r²SCAN run on orthorhombic silica (SiO2) (space group Cmc21) finished: crystallographic density Dx = 1.95 g/cc, formation energy with respect to competing phases = 13 meV atom⁻¹, cohesive energy Ec = 6.46 eV/atom; vs measured: SiO2 (phase not stated): density 2.6 g/cm³ (not fused silica), cohesive energy 1864.9 kJ/mol, or 6.4428 eV per atom (standard enthalpy of atomization)